amorphous gallium zinc oxide with an atomic Ga:Zn ratio of 1:5, Zn atom (neighbours O at 1.92, 1.97, 2.01 and 2.06 Å; nearest metal Zn at 2.76 Å; 4.6 Å from the defect) at an O vacancy (charge +1; the missing O was bonded to 1 Ga and 2 Zn; nearest metals Ga at 1.7 Å, Zn at 1.9 Å, Zn at 2.0 Å, Ga at 3.1 Å and Zn at 3.2 Å) by HSE06 on r2SCAN geometries (remark: not checked against measurements; a learned potential made the glass; the isotropic part lacks core polarization; this form is never the stable one in HSE06) → A$_{iso}$(⁶⁷Zn) 7.2 MHz, smallest-magnitude principal component of the zinc-67 hyperfine interaction 6.4 MHz, principal value of A(⁶⁷Zn) with the second-largest magnitude 6.7 MHz, largest-magnitude principal value of the ⁶⁷Zn hyperfine tensor 8.6 MHz
low-density a-InGaZnO$_{4}$ model with ρ = 5.53 g·cm⁻³, Zn atom (neighbours O at 1.88, 1.94, 2.05 and 2.06 Å; nearest metal Zn at 2.91 Å; 4.56 Å from the defect) at an O vacancy (charge +1; the missing O was bonded to 1 In and 2 Ga; nearest metals Ga at 1.7 Å, In at 2.2 Å, Ga at 2.5 Å, Zn at 3.0 Å and Ga at 3.5 Å) by HSE06 on r2SCAN geometries (remark: not checked against measurements; a learned potential made the glass; it may ionize in a larger cell; the isotropic part lacks core polarization; this form is never the stable one in HSE06) → A$_{iso}$(⁶⁷Zn) 21.6 MHz, smallest-magnitude principal component of the zinc-67 hyperfine interaction 20.8 MHz, principal value of A(⁶⁷Zn) with the second-largest magnitude 20.9 MHz, largest-magnitude principal value of the ⁶⁷Zn hyperfine tensor 23.0 MHz